Computed values

Al3GaPNAs2 (Amm2) / HISS / mixing energy relative to Al3GaN2As2 and Al3GaP2As2 in the Amm2 structure 98.99 meV per atom
Ti3Cu4Sn2 (P-62m) / vdW-DF3-opt1 / formation energy per atom -0.15 eV per atom
Al2Te2BrI (P1) / PET-MAD-S 1.6+D3(BJ) (machine-learned potential) / max. Γ phonon freq. (computed cell) 433.2 cm-1
Ga2In2AlN5 (R-3m) / r2SCAN (remark: doubtful) / mh* (harmonic average over directions) 0.736 mₑ
Pb8Si7C (R3m) / optPBE-vdW / density of states N(E) averaged over approximately EF ± 0.4 eV 0.218 states/eV per atom
Mg3Te2S (Cc) / TASK (remark: doubtful) / average electron effective mass 0.39 mₑ
MgCdZn3S5 (R3m), -2% uniaxial strain along [1-100] / MACE-MPA-0 (machine-learned potential) / elastic strain energy 1.844 meV per atom / uniaxial stress σ (positive in tension) -1.322 GPa
LaCu2Al (R-3m) / vdW-DF2 / elastic-constant Debye temperature TD 264.7 K
Ga2AsPS6Se2 (P1) / MGGAC / average electron effective mass 0.91 mₑ
Ir2PdSi2 (P4/mbm) / PBEsol / ρ(300 K) 21.1 uOhm cm
Ba2CuAgC (P4/mmm) / optB88-vdW / density of states N(E) averaged over approximately EF ± 0.2 eV 0.482 states/eV per atom
rhombohedral BaTiO3, at 16 GPa / PBEsol / elastic constant C33 440.2 GPa / elastic constant C44 145.4 GPa / Poisson's ratio (Voigt–Reuss–Hill average) 0.256 / longitudinal wave velocity of the polycrystalline aggregate 8.140 km s⁻¹ / transverse acoustic velocity vT in polycrystalline form 4.660 km s⁻¹ / elastic-constant Debye temperature TD 680.5 K; vs observed: BaTiO3 (P4mm) at ambient pressure: Poisson's ratio = 0.3 (ceramic, poled, 5.55 g/cm3), longitudinal speed of sound = 5.3 km/s (piezoelectric transducer material), transverse speed of sound = 3160 m/s (298 K, poled ceramic, constant D)